First-principles data

Cd4FeOSe4 (100) surface [I-4], 13.6 Å thick film; r²SCAN+rVV10; E_vac − EF: 5.1 eV
LaYIrGa, (010)-oriented film, ~10 Å thick, indexed on the ordered crystal's axes, outermost Ga replaced by In; r²SCAN; E_vac − EF: 3.0 eV
HfSbS4 [C2/m], 2D sheet, 2-layer; rVV10; E_vac − EF: 6.2 eV
Ni4CuAl5 (101) surface [P4/mmm], 8.5 Å thick film; BEEF-vdW; E_vac − EF: 4.6 eV
LaIrGe [P213], (001) surface, 6.5 Å film; vdW-DF2; E_vac − EF: 3.3 eV
B2 AlY (110) surface, 12.6 Å thick film; LDA; E_vac − EF: 3.7 eV
VSe5, point defect Ti_{V} in a sheet, site fraction 1/6; HSE06 (remark: doubtful: this k-mesh is coarse for a metal); E_vac − EF: 4.4 eV
MoPt3Pd3, (0001) film, about 9 Å thick (on the ordered crystal's own axes), with Ni for the outermost Pd; r²SCAN; E_vac − EF: 5.2 eV
TaPd2 (010) surface [Immm], 9.6 Å thick film; rev-vdW-DF2; E_vac − EF: 4.7 eV
PtSbSe (010) surface [Pmn21], 10.3 Å thick film; SCAN+rVV10; E_vac − EF: 4.5 eV
NiAsO4 (100) surface [I41md], 9.3 Å thick film; r²SCAN+rVV10; E_vac − EF: 7.5 eV
IrPt4Pd3 (100) surface [I4/mmm], 7.8 Å thick film; PBEsol; E_vac − EF: 5.5 eV
Zr2Co2Sn (100) surface [P4/mbm], 10.6 Å thick film; HSEsol; E_vac − EF: 3.3 eV
HfMoGe (001) surface [Pnma], 12.4 Å thick film; r²SCAN+SOC; E_vac − EF: 4.4 eV
LaNi2Al5 (010) surface [Immm], 17.5 Å thick film; SG4; E_vac − EF: 3.9 eV
TiNbO4 [Pmma], (100) surface, 3.9 Å film; PBEsol; E_vac − EF: 3.7 eV
BaScSn (100) surface [P4/nmm], 12.4 Å thick film; HSE06; E_vac − EF: 3.0 eV
Heusler ErAg2In (110) surface, 4.9 Å thick film; r²SCAN+SOC; E_vac − EF: 3.3 eV
FeNi2 [I4/mmm], (110) surface, 7.0 Å film; r²SCAN+rVV10; E_vac − EF: 4.7 eV
IrCo3Te8 [C2/m], 2D sheet, 2-layer; rVV10; E_vac − EF: 5.0 eV
Ti6Sn2O (0001) surface [P-3m1], 14.2 Å thick film; PBEsol; E_vac − EF: 4.4 eV
HfZr2C3 (10-10) surface [P-3m1], 8.5 Å thick film; HSE06; E_vac − EF: 3.6 eV
Ba4AgIn (101) surface [P4/mmm], 7.9 Å thick film; SOGGA; E_vac − EF: 2.3 eV
Ir3Co4 (001) surface [P-1], 11.6 Å thick film; HSE06 (remark: doubtful); E_vac − EF: 4.8 eV
Ti5Ru3 (110) surface [P4/mmm], 8.6 Å thick film; HISS; E_vac − EF: 4.5 eV
Mo2IrNiGe2 (001) surface [P-4m2], 6.3 Å thick film; r²SCAN+rVV10; E_vac − EF: 4.3 eV
TaAuAg [P4/nmm], (110) surface, 4.0 Å film; HSE06; E_vac − EF: 4.3 eV
Ti4Mo (100) surface [I4/m], 3.6 Å thick film; HISS; E_vac − EF: 3.5 eV
Ca2CuFeO3S, (100)-oriented film, approximately 8 Å thick, with Mn on the outermost Fe sites; optPBE-vdW; E_vac − EF: 3.8 eV
RhPd, (0001) film, about 9 Å thick ({0001} on the underlying hexagonal axes), with Au for the outermost Pd; PBEsol; E_vac − EF: 5.3 eV
La2IrPd (010) surface [Amm2], 7.9 Å thick film; r²SCAN; E_vac − EF: 2.7 eV
LaPd2Ga [R-3m], (11-20) surface, 8.8 Å film; r²SCAN+SOC; E_vac − EF: 3.8 eV